Calculations on Cs3KSe4 in Immm with r2SCAN+rVV10 yield a bulk modulus of 16 GPa. Calculations on tetragonal La<sub>2</sub>Ca<sub>2</sub>Li<sub>12</sub>Te<sub>3</sub> in P4/nmm, #129 with DFT (PBEsol) yield an E<sub>f</sub> of -0.5 eV/atom. Calculations on ZnBe3Te4 in I-42m with DD-r2SCANH with spin-orbit coupling yield a theoretical band-gap energy of 2.7 eV. With AMSET without the carriers' screening of phonons (r2SCAN's bands fitted to HSE06's, with spin-orbit coupling), we obtain for Cu2ZnO4 in I41/amd a ratio of POP to total scattering rate for electrons in the pristine crystal at T = 900 K of 95 %, a best-to-worst-axis S²σ ratio at 900 K from AMSET, at the electron concentration that maximizes the best-axis S²σ of 113.6, a (S²σ)_max along the best-performing axis (n-type, T = 900 K, AMSET) of 37.5 μW/(cm K²), an electron conductivity σ<sub>n</sub> at 900 K (10¹⁹ electrons/cm³, AMSET) of 7 S/cm and an electron drift mobility μ computed using AMSET at a carrier density of 10¹⁹ cm⁻³ and 900 K of 4 cm²/(V s). Calculations on the (10-1) facet of monoclinic BeCdZn2P4 in Pc, No. 7 with r2SCAN meta-GGA yield a surface energy per unit area of 0.6 J/m². Calculations on monoclinic VO<sub>2</sub>H in Pc, #7 with r2SCAN+U yield a V/N of 8 Å^3/atom. With r2SCAN+rVV10, we obtain for cubic BiBa<sub>2</sub>O in Fd-3m, #227 an E<sub>f</sub> of -1.6 eV/atom. With HSE06 hybrid DFT, we obtain for orthorhombic Be<sub>2</sub>ZnO<sub>3</sub> in Imm2, #44 a V/N of 8 Å^3/atom.